formula & space group & functional & remark & mixing energy relative to InGa$_2$ and CdGa$_2$ in the Fd$\bar{3}$m structure [meV per atom] \\
\hline
tetragonal CdIn$_3$Ga$_8$ & P$\bar{4}$m2 & DFT (PBEsol) & doubtful: the cell and its end members may not have kept one structure & 3.568 \\